First-principles data

formula & space group & method & electron mean free path λ at 300 K (r2SCAN) [nm] \\
\hline
ScZr$_{2}$N$_{3}$ & P6$_{3}$mc & phonons alone in r2SCAN, at 300 K & 12.5 \\